r2SCAN+SOC predicts that Ta2NbGa2 [P4/mbm] has a theoretical energy band gap of 0.00 eV.
DFT (PBEsol) predicts that gallium-site lithium in V₆IrGa [Pm3̄, cubic] (substitution level 1/4) has a substitution energy of 2.44 eV.